Simulation summary

| Crystal | Space group | Case | Method | Remark | Heat of solution with respect to the pure elemental solute [eV] |
|---|---|---|---|---|---|
| hexagonal Co2Ta9S6 | P-62m, No. 189 | dilute Hf solute | r2SCAN meta-GGA | it replaces Ta; with a chemical potential of -0.36 eV for the replaced atom | -1.06 |
| monoclinic Nb6C5 | - | dilute Ga solute | r2SCAN meta-GGA | it replaces C; with a chemical potential of -1.19 eV for the replaced atom | 2.53 |
| D022 TiAl3 | - | dilute Au solute | r2SCAN meta-GGA | it replaces Al; with a chemical potential of -0.31 eV for the replaced atom | -0.12 |
| GdFeO3-type SrRuO3 | - | dilute Nb solute | r2SCAN meta-GGA | it replaces Ru; with a chemical potential of -1.27 eV for the replaced atom | -7.77 |
| hexagonal FeSn | - | dilute Ru solute | r2SCAN meta-GGA | it replaces Fe; with a chemical potential of 0.0 eV for the replaced atom | -0.39 |
| cubic Ti4CN3 | Pm-3m, No. 221 | dilute Si solute | r2SCAN meta-GGA | it replaces Ti; with a chemical potential of -2.13 eV for the replaced atom | 1.75 |
| NiAs-type PtBi | P63/mmc | dilute Ir solute | r2SCAN meta-GGA | it replaces Pt; with a chemical potential of -0.28 eV for the replaced atom | 0.53 |
| ζ-Mn2N | - | dilute Ni solute | r2SCAN meta-GGA | it replaces Mn; with a chemical potential of -0.04 eV for the replaced atom | 0.78 |
| A15 Nb3Al | Pm-3n, No. 223 | dilute Mn solute | r2SCAN meta-GGA | it replaces Al; with a chemical potential of -1.05 eV for the replaced atom | -0.42 |
| orthorhombic CaRuO3 | Pnma, No. 62 | dilute Mo solute | r2SCAN meta-GGA | it replaces Ru; with a chemical potential of -1.4 eV for the replaced atom | -4.83 |
| Mo2C | Pbcn | dilute Cu solute | r2SCAN meta-GGA | it replaces Mo; with a chemical potential of -0.08 eV for the replaced atom | 1.55 |
| trigonal HfMnSb2 | P-3m1, No. 164 | dilute Te solute | r2SCAN meta-GGA | it replaces Sb; with a chemical potential of -0.52 eV for the replaced atom | -0.92 |
| V2AlC MAX phase | - | dilute Zn solute | r2SCAN meta-GGA | it replaces Al; with a chemical potential of -0.67 eV for the replaced atom | -0.12 |
| tetragonal W5Si3 | - | dilute Fe solute | r2SCAN meta-GGA | it replaces Si; with a chemical potential of -0.47 eV for the replaced atom | -0.08 |
| orthorhombic PdSe2 | Pbca | dilute Cu solute | r2SCAN+rVV10 | it replaces Pd; with a chemical potential of -0.94 eV for the replaced atom | -0.15 |
| tetragonal LaScSb | I4/mmm, No. 139 | dilute Hf solute | r2SCAN+rVV10 | it replaces Sc; with a chemical potential of -0.1 eV for the replaced atom | 0.65 |
| orthorhombic WCoP | Pnma, No. 62 | dilute Si solute | r2SCAN meta-GGA | it replaces P; with a chemical potential of -0.88 eV for the replaced atom | -0.65 |
| L10 FePd | P4/mmm | dilute Al solute | r2SCAN meta-GGA | it replaces Fe; with a chemical potential of -0.02 eV for the replaced atom | -1.63 |
| orthorhombic Y6Co2Ga | Immm, No. 71 | dilute Cu solute | r2SCAN meta-GGA | it replaces Ga; with a chemical potential of -1.67 eV for the replaced atom | -0.61 |
| tetragonal Pt2Si | I4/mmm, No. 139 | dilute Sc solute | r2SCAN meta-GGA | it replaces Si; with a chemical potential of -1.88 eV for the replaced atom | -2.00 |
| MAX-phase Zr2InN | - | dilute Cu solute | r2SCAN meta-GGA | it replaces In; with a chemical potential of -0.57 eV for the replaced atom | 0.68 |
| CrB-type VB | Cmcm, No. 63 | dilute O_B center | r2SCAN meta-GGA | with a chemical potential of -1.53 eV for the replaced atom | -1.03 |
| hexagonal Mn2Ge | P63/mmc, No. 194 | dilute B_Ge center | r2SCAN meta-GGA | with a chemical potential of -0.36 eV for the replaced atom | 0.41 |
| orthorhombic Ti2GeSi3 | Pmmn, No. 59 | dilute B_Si center | r2SCAN meta-GGA | with a chemical potential of -0.05 eV for the replaced atom | 0.57 |
| tetragonal TiNbN2 | P4/mmm, No. 123 | dilute Al solute | r2SCAN meta-GGA | it replaces Nb; with a chemical potential of -1.65 eV for the replaced atom | -2.02 |
| epsilon-Ag3Sn | Pmmn, No. 59 | dilute Ru solute | r2SCAN meta-GGA | it replaces Ag; with a chemical potential of 0.0 eV for the replaced atom | 0.86 |
| D88 Zr5Si3 | - | dilute Sb solute | r2SCAN meta-GGA | it replaces Si; with a chemical potential of -1.84 eV for the replaced atom | -1.50 |
| Ti3AlC4 | Pm-3m | dilute Co solute | r2SCAN meta-GGA | it replaces Al; with a chemical potential of -0.39 eV for the replaced atom | 0.35 |
| fct FePt | - | dilute V solute | r2SCAN meta-GGA | it replaces Fe; with a chemical potential of -0.43 eV for the replaced atom | -1.39 |
| cubic Cu9Ga4 | P-43m, No. 215 | dilute Si solute | r2SCAN meta-GGA | it replaces Cu; with a chemical potential of -0.11 eV for the replaced atom | -0.13 |
| cubic PbOsO3 | Fd-3m, No. 227 | dilute Ti solute | r2SCAN meta-GGA | it replaces Os; with a chemical potential of 0.0 eV for the replaced atom | -6.76 |
| FeB-type TiSi | - | dilute Bi solute | r2SCAN meta-GGA | it replaces Si; with a chemical potential of -0.59 eV for the replaced atom | 2.84 |